First-principles data

Q: What does rev-vdW-DF2 give for the band of the antisymmetric C-H stretch of CH3 bonded to C (4 modes per cell) at the reacting site after the step Si-H* + Hf(MeCp)2Me(OMe) → Si-Hf(MeCp)2(OMe)* + CH4 on H-saturated Si(100)-2×1 (two H per dimer, one on each Si) (1.2 nm² cell) (remark: the product may have lower forms)?
A: The intensity-weighted centroid of the harmonic frequencies is 3001 1/cm.

Task: estimate the rev-vdW-DF2 result for the band of the rock of CH3 bonded to N (mixed with the antisymmetric N-C stretch of CH3 bonded to N; the 3rd highest in wavenumber of 3 such; 6 modes per cell) at the reacting site after the step Ge-H* + Hf(NMe2)4 → Ge-Hf(NMe2)3* + HNMe2 on H/Ge(111) at 1 ML coverage (one H atop each surface Ge) (1.2 nm² cell) (remark: the product may have lower forms).
Answer: intensity-weighted centroid of the harmonic frequencies 1050 1/cm

Task: estimate the HSE result for N on C's site next to a vacancy of Si in 3C-SiC (space group F-43m) (3C polytype, charge -1, spin 1, about C3v symmetry, nucleus: Si with 4 C at 1.83 to 1.91 Å, 1.83 Å from the atom with the most spin, mean of 6 alike) (remark: the isotropic part lacks core polarization).
Answer: smallest-magnitude principal value of the ²⁹Si hyperfine tensor 10.3 MHz, ²⁹Si hyperfine parameter A2 (principal values ordered by magnitude) 11.2 MHz and ²⁹Si HF tensor principal value Aii (largest in magnitude) 12.0 MHz

Q: What does harmonic transition-state theory on RPBE//rev-vdW-DF2 give for the reaction AlH2(dmap)* → AlH2* + dmap* on Al/Cu-terminated η2-CuAl(001) (axes b < c < a) (dmap: 1-dimethylamino-2-propoxide)?
A: The log10 of the forward rate coefficient in s⁻¹ at 200 °C is -3.7, the log10 of the forward rate coefficient in s⁻¹ at 300 °C is -0.6, the log10 of the forward rate coefficient in s⁻¹ at 400 °C is 1.6, the log10(k_rev/s⁻¹) at 300 °C, per site at unit coverages is 5.0 and the reactive sticking coefficient at 300 °C (log10) is -7.7.

Task: estimate the HSE result for titanium-site iridium in tetragonal strontium titanium oxide (charge +1, spin 1, about C1 symmetry, nucleus: O with 1 Ti at 1.94 Å, 1 Ir at 1.98 Å and 2 Sr at 2.72 to 2.74 Å, 1.98 Å from the atom with the most spin) (remark: some of the distortion may be the host's own).
Answer: ¹⁷O A_iso -0.75 MHz, ¹⁷O dipolar hyperfine coupling T (A∥ = a_iso + 2T) -3.81 MHz, CQ(¹⁷O) -5.53 MHz, η 0.23, net unpaired spin inside the atomic Voronoi polyhedron 0.043 electrons and atomic p spin population ρp (PAW sphere) 0.028 electrons

Q: What does HSE06 on r2SCAN geometries give for an O atom (bonded to 2 In and 2 Zn; 2.21 Å from the defect) at interstitial H (charge -1; as a hydroxyl; nearest metals Zn at 2.3 Å, In at 2.6 Å, In at 2.6 Å, Zn at 2.9 Å and In at 3.0 Å) in amorphous phase of In-Ga-Zn-O with 4:1:1 cation stoichiometry (remark: such values missed their lab check; a learned potential made the glass; it may ionize in a larger cell; metals trap two of the electrons, and in HSE06 such forms are almost never as stable as charge +1)?
A: The ¹⁷O QCC (C_Q) is 1.69 MHz.

Q: What does RPBE on r2SCAN geometries give for one impact of a neutral 50 eV Ar atom on clean TiN(100) surface (incident at 55° from the normal, on a line that passes 1.89 Å from N at the top and 1.72 Å from Ti 0.2 Å below the top, slab at 0 K, at the moment of the greatest force on the projectile) (remark: not checked against measurements; one trajectory, not a mean)?
A: The potential energy referenced to the undisturbed surface and a distant projectile is 16.06 eV.

Q: What does r²SCAN give for Pd migration by the interstitial mechanism in W (space group Pm-3n) (remark: this method missed its lab check)?
A: The height of the highest saddle point above the substitutional configuration of the diffusing atom is 7.38 eV.

Task: estimate the r2SCAN+rVV10 result for a zero-bias MIM junction of FE Hf0.5Zr0.5O2(001) (Pca2_1) with Mo(110) on both sides (8 cation planes thick, ordered alloy, bcc Mo strained to fit the film, single domain, polarization counted from cubic fluorite, with Sn in place of all the outermost cations at its top interface, polarized away from the top interface, at the interface that the polarization points toward) (remark: not checked against measurements; an interface reacted; the film reconstructed here).
Answer: number of contacts per unit area between film Zr and electrode Mo atoms 13.9 per nm², closest Zr(film)···Mo(electrode) contact 2.81 Å and mean interfacial bond length between film Zr and electrode Mo 3.21 Å

Q: What does LAK on r2SCAN geometries give for an O atom (neighbours In at 2.12 Å (which has 4 O), In at 2.16 Å (5 O), In at 2.32 Å (5 O), In at 2.40 Å (6 O); 2.87 Å from the defect) at an O vacancy with one H 4.3 Å away (charge 0; as H on metal; the missing O was bonded to 2 In and 2 Zn; the metals nearest to the vacant site are Zn at 1.9 Å, In at 2.1 Å, Zn at 2.2 Å, Zn at 2.6 Å and Zn at 3.2 Å) in amorphous phase of In-Ga-Zn-O with 1:1:2 cation stoichiometry (remark: not checked against measurements; a learned potential made the glass; it may ionize in a larger cell; this form is never the stable one in HSE06)?
A: The ¹⁷O a_iso is -48.2 MHz, the principal ¹⁷O HFCC (smallest in magnitude) is -40.2 MHz, the intermediate-magnitude principal value of the ¹⁷O hyperfine tensor is -40.3 MHz and the ¹⁷O hyperfine principal value (largest in magnitude) is -64.0 MHz.

Task: estimate the harmonic transition-state theory on r2SCAN+rVV10//rev-vdW-DF2 result for the reaction CH2C(C)OH* → CHC(C)OH* + H* on Ir(100) (remark: the same calculation in rev-vdW-DF2 missed its lab check on barriers).
Answer: log10 of the forward rate coefficient in s⁻¹ at 200 °C 8.4, log10 of the forward rate coefficient in s⁻¹ at 300 °C 9.2, log10 of the forward rate coefficient in s⁻¹ at 400 °C 9.7 and log10(k_rev/s⁻¹) at 300 °C, per site at unit coverages 5.4

Q: What does harmonic transition-state theory on r2SCAN+rVV10//rev-vdW-DF2 give for MoO2(acac)2* → MoO(acac)2* + O* on Mo(110) with 24.0 B/nm² preadsorbed (1.75 nm² cell, acac: acetylacetonate) (remark: the same calculation in rev-vdW-DF2 missed its lab check on clean surfaces' barriers; a ligand has nearly left the adsorbed molecule; the barrier may be too high, as the path starts above the reactants' lowest state; the search may have missed a lower arrangement of the layer; may be too fast, as any rise to the separated fragments isn't counted)?
A: The log10 of the forward rate coefficient in s⁻¹ at 200 °C is -3.5, the log10 of the forward rate coefficient in s⁻¹ at 300 °C is -0.7 and the log10 of the forward rate coefficient in s⁻¹ at 400 °C is 1.3.

Task: estimate the HSE result for silicon-site boron neighboring oxygen-site fluorine in hafnon (hafnium(IV) silicate) (charge -1, spin 1/2, about Cs symmetry, nucleus: B with 3 O at 1.44 to 1.46 Å, part of the defect and with the most spin) (remark: this charge is never the stable one; the sign means little, as η is near 1).
Answer: ¹¹B quadrupolar coupling constant CQ -0.57 MHz and η 0.90

Task: estimate the PBEsol on rescaled r2SCAN geometries result for the H-O pair (interstitial H and interstitial O) in Rh (space group Fm-3m) (108-site supercell, 4.12 Å apart, sharing no host neighbours, H beside 6 Rh, O beside 4 Rh) (remark: not checked against measurements).
Answer: pair binding energy (positive when binding is favorable) 0.008 eV

Q: What does HSE06 on r2SCAN+rVV10 geometries give for Y:HfO2 in the antipolar Pbca phase with 12.5% cation-site substitution and compensating vacancies on 3.12% of the O sublattice, dopants filling adjacent polar-phase (001) cation planes in turn (stress-free, Hf28Y4O62 cell) (remark: not checked against measurements; a more distorted form of the stress-free polar phase is lower)?
A: The relative energy with respect to the ferroelectric Pca2_1 phase is -16.9 meV per formula unit.

Q: What does r2SCAN with half a core hole give for an O atom (neighbours Ga at 1.81 Å (which has 4 O), Zn at 2.01 Å (4 O), In at 2.08 Å (5 O)) in amorphous InGaZnO4 of low density (5.24 g/cm³) (defect-free, quenched sample 8, 1 eV broadening, energy scale calibrated to ZnO's measured peak) (remark: such values missed their lab check; a learned potential made the glass)?
A: The oxygen K-edge XAS onset (0.25 Mb cross-section threshold) is 531.70 eV, the centroid energy of the O K-edge absorption spectrum between 528 and 548 eV is 538.92 eV, the location of the 1st of 5 maxima in the O K-edge absorption cross-section is 534.6 eV, the absorption peak position E_peak at the O K edge (peak 2 of 5) is 536.6 eV, the position of the 3rd of 5 oxygen K-edge X-ray absorption peaks is 538.1 eV and the O K-edge XAS peak position (4th of 5 peaks) is 542.2 eV.

Task: estimate the r2SCAN-D4/SMD//B3LYP-D4 with no outer waters result for the aqueous conversion of [Ti(C3H5O3)(OH)(H2O)3]²⁺ (distorted octahedral, singlet, ligand bound by 1 alcohol O and 1 carboxyl O, protonated at carboxyl O) to [Ti(C3H5O3)(OH)(H2O)4]²⁺ (octahedral, singlet, ligand bound by 1 alcohol O, protonated at carboxyl O) (balanced by liquid water; ligand, in any protonation state: L-lactate) (remark: not checked against measurements).
Answer: standard-state Gibbs free energy change (25 °C) 4.9 kJ mol⁻¹

Task: estimate the RPBE on rescaled r2SCAN geometries result for I bound to the Pt vacancy in cubic platinum dialuminide (PtAl2) (space group Fm-3m, #225) (I next to 8 Al) (remark: not checked against measurements; the lowest interstitial has a host atom off its site, which may take a high barrier to reach; in the undisturbed crystal it would dissolve less, bind to vacancies much more strongly and perhaps move faster).
Answer: binding energy of interstitial iodine to the vacancy excluding ZPE (positive for attraction) 2.50 eV and Eb(I–vacancy) for interstitial I (positive = bound, incl. r²SCAN ZPE) 2.50 eV

Task: estimate the PBE0-D3(BJ)/SMD//B3LYP-D4 with no outer waters result for the aqueous conversion of [Cr(SO4)(OH)(H2O)4] (octahedral, quartet, ligand bound by 1 sulfuryl O) to [Cr(SO4)(OH)(H2O)3] (octahedral, quartet, ligand bound by 2 sulfuryl O) (balanced by liquid water; ligand, in any protonation state: sulfate) (remark: not checked against measurements).
Answer: standard-state Gibbs free energy change (25 °C) 17.2 kJ mol⁻¹

Task: estimate the r²SCAN result for interstitial In in amorphous Ta3N5 (charge +3, mean over cells) (remark: a learned potential made the glass).
Answer: Bader charge of In at the transition state of migration 1.59 e, transition-state total magnetic moment for migration 0.0 Bohr magnetons, d_min(In–X), X = any atom, migration saddle point 2.06 Å and host strain energy at the saddle point of the hop 4.36 eV

Q: What does r²SCAN give for an O atom (bonded to 3 In and 1 Ga; 3.08 Å from the defect) at an O vacancy with one H 2.3 Å away (charge -1; as H on metal; the missing O was bonded to 2 In and 2 Ga; the metals nearest to the vacant site are In at 1.8 Å, Ga at 2.2 Å, In at 2.4 Å, Ga at 2.4 Å and In at 2.8 Å) in amorphous phase of In-Ga-Zn-O with 3:2:1 cation stoichiometry (remark: such values missed their lab check; a learned potential made the glass; metals trap two of the electrons, and in HSE06 such forms are almost never as stable as charge +1)?
A: The ¹⁷O QCC (C_Q) is 2.07 MHz and the quadrupole asymmetry parameter η is 0.67.

Q: What does B3LYP-D4/C-PCM give for the intermediate in the aqueous cleavage of the Si-O bond of Si(OSiH3)(CH3)2-OSiH3 (a cluster model of a low-k organosilicate) by F⁻ (3 further explicit waters, etchant at 1 mol/L, associative path; at this point: adduct)?
A: The silicon–oxygen separation along the bond to the leaving group is 1.773 Å, the Si–F distance to the incoming group is 1.930 Å and the angle between the newly bound group and the leaving group at the reaction center is 174 °.

Q: What does r²SCAN give for tetragonal (P42/nmc) Hf0.5Zr0.5O2 with La on 3.12% of the cation sites, Gd on 3.12% of the cation sites and compensating vacancies on 1.56% of the O sites (stress-free, one quasi-random Hf15Zr15LaGdO63 cell) (remark: not checked against measurements; the tetragonal cell is distorted, and is tetragonal only on average; 4f levels left out)?
A: The theoretical energy band gap (counting any defect levels) is 4.45 eV.

Q: What does RPBE//r2SCAN+rVV10 give for the reaction OH* + AcOH → OAc* + H2O (surface group's replacement) on hydroxylated anatase TiO2(001) surface with a terminal OH density of 4.7 nm⁻² (1.28 nm² cell) (remark: not checked against measurements)?
A: The E_ads of the unreacted molecule (negative = bound) is -0.30 eV, the reaction energy with both reactants and products at infinite separation is 0.54 eV, the energy change from the separated reactants to the separated products, at the energetically preferred site found is 0.31 eV, the reaction energy excluding product desorption (separated reactants to adsorbed products) is 0.53 eV and the desorption energy of the gas-phase product is 0.01 eV.